When MoTiSe4 in No. 187 is calculated with LDA, the near-Fermi-level density of states (DOS, window half-width ≈ 0.4 eV) is 0.314 states/eV per atom.
We ran PBE on CrHfN2 in No. 164 and found that its near-Fermi-level density of states (DOS, window half-width ≈ 0.4 eV) is 0.330 states/eV per atom, its spin polarization near E_F is 22.85 % and its largest local magnetic moment (spin contribution) is 2.349 Bohr magnetons.
We ran LDA on Co2WMoTa4 in No. 123 (1/1 SL) and found that its near-Fermi-level density of states (DOS, window half-width ≈ 0.4 eV) is 0.808 states/eV per atom, its spin polarization near E_F is 12.99 % and its largest local magnetic moment (spin contribution) is 0.830 Bohr magnetons.
When PtIr in No. 164 (3/3 SL) is calculated with PBEsol, the near-Fermi-level density of states (DOS, window half-width ≈ 0.4 eV) is 1.172 states/eV per atom, the intraband plasma frequency ω_p (isotropic average) is 7.804 eV, the ħω_p,ab is 8.432 eV, the ħω_p,c is 6.362 eV, the ⟨ρλ⟩ (orientational average) is 4.802 10⁻¹⁶ Ω m² and the ab-plane ρ × λ is 4.082 10⁻¹⁶ Ω m².
We ran PBE on ZrAlFe4 in F-43m (1 + 1 superlattice) and found that its near-Fermi-level density of states (DOS, window half-width ≈ 0.4 eV) is 0.743 states/eV per atom, its spin polarization near E_F is -0.70 % and its largest local magnetic moment (spin contribution) is 1.674 Bohr magnetons.
When PdNi in No. 187 (3/3 SL) is calculated with PBE, the near-Fermi-level density of states (DOS, window half-width ≈ 0.4 eV) is 1.635 states/eV per atom, the spin polarization near E_F is -55.29 % and the largest local magnetic moment (spin contribution) is 0.781 Bohr magnetons.
We ran PW91 on Ag3Li in No. 194 and found that its near-Fermi-level density of states (DOS, window half-width ≈ 0.4 eV) is 0.290 states/eV per atom.
We ran WC on Ni2PtIrGeSi3 in No. 6 (1/1 SL) and found that its near-Fermi-level density of states (DOS, window half-width ≈ 0.4 eV) is 0.265 states/eV per atom.
When GeSe2 in P-3m1 is calculated with PBE, the near-Fermi-level density of states (DOS, window half-width ≈ 0.4 eV) is 0.303 states/eV per atom.
We ran LDA on CoRhCrMn in No. 123 (2/2 SL) and found that its near-Fermi-level density of states (DOS, window half-width ≈ 0.4 eV) is 1.129 states/eV per atom, its spin polarization near E_F is 44.96 % and its largest local magnetic moment (spin contribution) is 3.025 Bohr magnetons.
We ran PBEsol on SnTa2SiC4 in No. 156 (2/2 SL) and found that its near-Fermi-level density of states (DOS, window half-width ≈ 0.4 eV) is 0.324 states/eV per atom.
We ran PBE on face-centered cubic technetium and found that its near-Fermi-level density of states (DOS, window half-width ≈ 0.4 eV) is 1.112 states/eV per atom, its intraband plasma frequency ω_p (isotropic average) is 10.34 eV and its ⟨ρλ⟩ (orientational average) is 3.510 10⁻¹⁶ Ω m².